First-principles data

intermetallic TiAu2 (#139), +0.8% uniaxial strain along [100] by GGA-PBEsol => wavenumber of the lowest-lying optical phonon at the Brillouin zone centre (negative if imaginary) 119.4 1/cm
rubidium potassium palladium bromide (RbKPdBr4) (#47) by r²SCAN => wavenumber of the lowest-lying optical phonon at the Brillouin zone centre (negative if imaginary) 50.60 1/cm, ⟨ε∞⟩ 2.895, orientationally averaged refractive index in the long-wavelength limit 1.702
Cl2SSr2 (#164), on the lattice of Ca2SCl2 by HSE06+D3 => wavenumber of the lowest-lying optical phonon at the Brillouin zone centre (negative if imaginary) 83.32 1/cm
AsCa2Ge4P3 (#6), +6.75% shear strain between [010] and [001] by r2SCAN+rVV10 => wavenumber of the lowest-lying optical phonon at the Brillouin zone centre (negative if imaginary) 62.98 1/cm
O5SSrZn (#15) by GGA-PBEsol => wavenumber of the lowest-lying optical phonon at the Brillouin zone centre (negative if imaginary) -212.9 1/cm, ⟨ε∞⟩ 4.339, orientationally averaged refractive index in the long-wavelength limit 2.083
TiMo3Si2C6 (P3m1), +0.75% uniaxial strain along [0001] by MACE-MPA-0 (machine-learned potential) => wavenumber of the lowest-lying optical phonon at the Brillouin zone centre (negative if imaginary) -122.2 1/cm
intermetallic GdIr3Pt2 (#191) by GGA-PBEsol => wavenumber of the lowest-lying optical phonon at the Brillouin zone centre (negative if imaginary) 12.07 1/cm
AsGa2Sb (#156), -1.2% uniaxial strain along [11-20] by MACE-MPA-0 (machine-learned potential) => wavenumber of the lowest-lying optical phonon at the Brillouin zone centre (negative if imaginary) 38.06 1/cm